Crystal & System & Functional & Remark & Segregation energy at the preferred site with respect to the substitutional position in bulk Cu (negative = exothermic) [eV] \\
\hline
Zr segregated at the Σ3 (111)[1$\bar{1}$0] symmetric tilt grain boundary in fcc Cu & one solute per 0.66 nm² of boundary area & GGA-PBEsol & the same calculation in r2SCAN missed its lab check & 0.04 \\